Formula	Symmetry	System	Functional	Result
AgMgZr	No. 129	-	MACE-MPA-0 (machine-learned potential)	formation energy -0.15 eV atom⁻¹
Ca₂GaPd₂	No. 15	(100) face, 19.1 Å thick film	PBEsol	vacuum work function 3.21 eV